First-principles data

Na2CoF6 (space group P42/mnm, No. 136), bands: r2scan by constrained RPA (on r2SCAN's bands without spin) => partially screened Coulomb interaction U of the frontier d bands (cRPA) 5.9 eV, on-site exchange interaction J of the frontier d bands in the constrained random-phase approximation 0.42 eV, frontier d-band interaction-to-bandwidth ratio U/W (cRPA) 1.91, energy needed to transfer an electron from one ion to another, normalized by its orbitals' broadening from hopping 17.82
RhO(OH) (rhodium oxyhydroxide) (space group P21/m, No. 11) by DFT-r2SCAN => density 6.02 g/cm3, cohesive energy 4.34 eV atom⁻¹
Zr2Fe12Si5 (space group C2) by DFT-r2SCAN => atomic volume 12.8 A^3/atom
Sr2CaMgSn2 (space group Pmc21) by DFT-HSE06 => calculated smallest valence-to-conduction band separation at the same k-point 0.43 eV, density 4.07 g/cm3, energy relative to competing phases 8 meV per atom
β-sodium ferrite by r2SCAN+U => density 3.39 g/cm3, energy relative to competing phases -93 meV per atom; vs experiment: density = 3.36 g/cm³ (β, orthorhombic, calculated from X-ray cell)
CaTa2O6 (calcium metatantalate) (space group C2/m, No. 12), nonmagnetic calculation by DFT-PBE => calculated smallest valence-to-conduction band separation at the same k-point 4.23 eV
BiSb(BO3)2 (space group P21, No. 4) by DFT-HSE06 => calculated smallest valence-to-conduction band separation at the same k-point 5.31 eV, calculated band-gap energy (incl. SOC) 4.79 eV, density 2.97 g/cm3, energy relative to competing phases 41 meV per atom
Ca2MnGe2 (space group Cmcm, No. 63) by DFT-PBE => density 4.12 g/cm3, energy relative to competing phases 38 meV per atom, cohesive energy 3.53 eV atom⁻¹, density of states at the Fermi level 0.45 per eV per atom
KMnSb2 (space group P4/nmm, No. 129) by DFT-r2SCAN => density 4.51 g/cm3, energy relative to competing phases 52 meV per atom, cohesive energy 2.66 eV atom⁻¹, density of states at the Fermi level 0.38 per eV per atom
NaTbO2 (space group I41/amd, No. 141) by DFT-HSE06 (remark: 4f levels left out) => calculated smallest valence-to-conduction band separation at the same k-point 5.77 eV
Cs3BiTe3 (space group Cmc21, No. 36) by DFT-PBE => net magnetization 0.00 Bohr magnetons per atom
YCoSi3 (space group I4mm, No. 107) by DFT-r2SCAN => atomic volume 15.5 A^3/atom
ZnTiB2O6 (space group C2/c) by DFT-r2SCAN => density 4.35 g/cm3, energy relative to competing phases 90 meV per atom, cohesive energy 6.11 eV atom⁻¹
NaScV3O5 (space group Pm) by r2SCAN+U => atomic volume 10.8 A^3/atom
KAgS (space group P4/nmm, No. 129) by DFT-HSE06 => calculated bandgap 1.71 eV
SnSe2 (space group Fd-3m) by DFT-PBE => density 5.43 g/cm3, energy relative to competing phases 10 meV per atom, cohesive energy 3.14 eV atom⁻¹; vs experiment: SnSe2 (P-3m1): cohesive energy = 3.03 eV per atom (heats of formation); SnSe2 (trigonal, P-3m1): density = 6.01 g/cm³
Pr4S5F2 (space group C2/m, No. 12) by DFT-r2SCAN (remark: 4f moments left out) => net magnetization 0.00 Bohr magnetons per atom
In(OH)F2 (space group Cc, No. 9) by r2SCAN+rVV10 => density 5.09 g/cm3, energy relative to competing phases -13 meV per atom, cohesive energy 4.11 eV atom⁻¹
Ti4FeSi3 (space group I4/mcm) by DFT-r2SCAN => enthalpy of formation -0.73 eV atom⁻¹
wolframite-type nickel molybdate by r2SCAN+U => density 5.69 g/cm3, energy relative to competing phases -64 meV per atom
LiNi3O4 (space group C2/m, No. 12) by r2SCAN+U => enthalpy of formation -1.37 eV atom⁻¹
christelite (Cu2Zn3(SO4)2(OH)6·4H2O) by r2SCAN+rVV10 => atomic volume 8.9 A^3/atom
SrLu2O4 (strontium lutetium oxide) (space group Cmcm, No. 63) by DFT-r2SCAN => atomic volume 14.1 A^3/atom
Ni4Nb2O9 (space group Pbcn, No. 60) by r2SCAN+U (remark: the magnetic order is undecided) => maximum atomic magnetic moment μ_max 1.67 Bohr magnetons, μ_0M_s 0.00 T, E(lowest non-FM order) − E(FM) -15 meV per magnetic atom